Simulation summary

We ran DFT (r2SCAN) on LaPtGa (Pnma, orthorhombic) and found that its Re(ε) at 633 nm is -1.3 and its optical dielectric constant (imaginary part, 633 nm) is 13. When Sc6GeC2S3 (C2/m, monoclinic) is calculated with DFT (r2SCAN), the Re(ε) at 633 nm is 8.5 and the optical dielectric constant (imaginary part, 633 nm) is 10. When Y4BCl5 (C2/m, monoclinic) is calculated with r2SCAN+rVV10, the Re(ε) at 633 nm is 5.9 and the optical dielectric constant (imaginary part, 633 nm) is 6.0. When Ag2Zn2Al3 (P21/c, monoclinic) is calculated with DFT (r2SCAN), the Re(ε) at 633 nm is -28 and the optical dielectric constant (imaginary part, 633 nm) is 30. When Ba2Ir3PdSn4 (P-4m2, tetragonal) is calculated with DFT (r2SCAN), the Re(ε) at 633 nm is -4.5 and the optical dielectric constant (imaginary part, 633 nm) is 13. We ran DFT (r2SCAN) on BaMg2Ni (Cmcm, orthorhombic) and found that its Re(ε) at 633 nm is -5.2 and its optical dielectric constant (imaginary part, 633 nm) is 15. We ran DFT (r2SCAN) on CoNi4Pd3 (I4/mmm, tetragonal) and found that its Re(ε) at 633 nm is -17 and its optical dielectric constant (imaginary part, 633 nm) is 19. We ran DFT (r2SCAN) on AgAuZn (Imm2, orthorhombic) and found that its Re(ε) at 633 nm is -18 and its optical dielectric constant (imaginary part, 633 nm) is 5.7. We ran DFT (r2SCAN) on Ti5AlSb3 (P63/mcm) and found that its Re(ε) at 633 nm is -0.66 and its optical dielectric constant (imaginary part, 633 nm) is 18. We ran DFT (r2SCAN) on VFe6Si (P4/mmm, tetragonal) and found that its Re(ε) at 633 nm is 0.83 and its optical dielectric constant (imaginary part, 633 nm) is 28. We ran r2SCAN+rVV10 on Y6GeSi2Te3 (C2/m, monoclinic) and found that its Re(ε) at 633 nm is 5.8 and its optical dielectric constant (imaginary part, 633 nm) is 11. When Zr2Ru (I4/mmm, tetragonal) is calculated with DFT (r2SCAN), the Re(ε) at 633 nm is 11 and the optical dielectric constant (imaginary part, 633 nm) is 25. We ran r2SCAN+rVV10 on Ba4Sb3 (I-43d) and found that its Re(ε) at 633 nm is 13 and its optical dielectric constant (imaginary part, 633 nm) is 4.8. When Cu3SnS4 (I-42m) is calculated with DFT (r2SCAN), the Re(ε) at 633 nm is 5.8 and the optical dielectric constant (imaginary part, 633 nm) is 4.1. When BaIn3Bi (I4mm, tetragonal) is calculated with r2SCAN+rVV10, the Re(ε) at 633 nm is -5.0 and the optical dielectric constant (imaginary part, 633 nm) is 27. When SrNb2Ir2 (I4/mmm) is calculated with DFT (r2SCAN), the Re(ε) at 633 nm is 6.3 and the optical dielectric constant (imaginary part, 633 nm) is 14. When AgZn2Al6 (C2/c, monoclinic) is calculated with DFT (r2SCAN), the Re(ε) at 633 nm is -48 and the optical dielectric constant (imaginary part, 633 nm) is 25. We ran DFT (r2SCAN) on La2Pt4AlSn3 (P-4m2) and found that its Re(ε) at 633 nm is 0.11 and its optical dielectric constant (imaginary part, 633 nm) is 11. We ran DFT (r2SCAN) on ScPtAg (Cmcm) and found that its Re(ε) at 633 nm is -2.0 and its optical dielectric constant (imaginary part, 633 nm) is 17. We ran DFT (r2SCAN) on SrAl3 (Pmmn, orthorhombic) and found that its Re(ε) at 633 nm is -2.3 and its optical dielectric constant (imaginary part, 633 nm) is 26. When Zr6SiTe2 (P-62m, hexagonal) is calculated with DFT (r2SCAN), the Re(ε) at 633 nm is -5.2 and the optical dielectric constant (imaginary part, 633 nm) is 32. We ran DFT (r2SCAN) on TiPd3Zn2 (P4/mmm) and found that its Re(ε) at 633 nm is -5.0 and its optical dielectric constant (imaginary part, 633 nm) is 16. We ran DFT (r2SCAN) on CaMg2Sn3 (Cmmm) and found that its Re(ε) at 633 nm is -9.4 and its optical dielectric constant (imaginary part, 633 nm) is 16. When CaAg3Te3 (R-3, rhombohedral) is calculated with r2SCAN+rVV10, the Re(ε) at 633 nm is 4.1 and the optical dielectric constant (imaginary part, 633 nm) is 0.30. When FePt6Zn (P4/mmm, tetragonal) is calculated with DFT (r2SCAN), the Re(ε) at 633 nm is -12 and the optical dielectric constant (imaginary part, 633 nm) is 33. When Sc6Ag5Bi (Immm, orthorhombic) is calculated with DFT (r2SCAN), the Re(ε) at 633 nm is 0.97 and the optical dielectric constant (imaginary part, 633 nm) is 11. When W2RhPt2 (C2/m, monoclinic) is calculated with DFT (r2SCAN), the Re(ε) at 633 nm is -2.1 and the optical dielectric constant (imaginary part, 633 nm) is 28. When BaSrBiO4 (I4mm, tetragonal) is calculated with DFT (r2SCAN), the Re(ε) at 633 nm is 2.8 and the optical dielectric constant (imaginary part, 633 nm) is 0.11. When Ba2Au3InSb4 (P-4m2, tetragonal) is calculated with r2SCAN+rVV10, the Re(ε) at 633 nm is 2.9 and the optical dielectric constant (imaginary part, 633 nm) is 15. We ran DFT (r2SCAN) on Gd2Ag (I4/mmm, tetragonal) and found that its Re(ε) at 633 nm is 0.95 and its optical dielectric constant (imaginary part, 633 nm) is 18. When Lu5Si3B (P63/mcm, hexagonal) is calculated with DFT (r2SCAN), the Re(ε) at 633 nm is 2.4 and the optical dielectric constant (imaginary part, 633 nm) is 17. We ran DFT (r2SCAN) on VCr4Al (P4/mmm) and found that its Re(ε) at 633 nm is 11 and its optical dielectric constant (imaginary part, 633 nm) is 25.